Computed values

Compound; Functional; Remark; AR [fΩ m²]; ⟨R⟩, average electron reflection probability [%]; Ballistic Landauer conductance per unit area [×10¹⁵ S/m²]
Σ29 (730)[001] symmetric tilt grain boundary in bcc W; r2SCAN + Landauer transport; "this method missed its lab check; may not be converged"; 1.79; 60.6; 0.3385